DFT results

## Sr₃Mn₂O₈ (R-3m, No. 166), on the lattice of Ba3Mn2O8
SCAN results
largest single-site spin moment (m_max): 1.638 μ_B

## CaF2-type cobalt disilicide, -1% uniaxial strain along [111]
GFN1-xTB (tight binding) results
remark: without LO-TO splitting
highest phonon wavenumber at q = 0 (without LO–TO splitting): 342 cm⁻¹